Calculated properties

tetragonal CdGeAs2(101)/tetragonal AgInSe2(101) heterostructure, fit 2 by r2SCAN+rVV10 with HSE06 band edges (remark: this method missed its lab check) => valence-band offset (film minus the substrate) 0.85 eV, conduction-band offset (film minus the substrate) 0.42 eV
Ti0.6Pr0.4O1.8/GaN interface by r2SCAN with hybrid band edges (remark: a learned potential made the glass; this method failed a lab check: barrier for electrons; 4f levels left out) => electron tunneling barrier 1.156 eV